First-principles data

hydroxylated α-cristobalite SiO2(101) (single silanols, 4.9 OH/nm²), band of the O-H stretch of hydrogen-bonded OH bonded to Si (one mode per cell) at the reacting site after the step O-MoCl4* + H2O → O-MoCl3(OH)* + HCl (earlier: MoCl5 binds at O-H and loses Cl as HCl), 1.6 nm² cell / r2SCAN+rVV10 (remark: the product may have lower forms) / average interatomic distance in the bonds that stretch 0.969 Å / Cartesian force constant of the bonded pair projected onto the bond axis 45.8 eV/Å² / H-bond contact distance between H and O 1.99 Å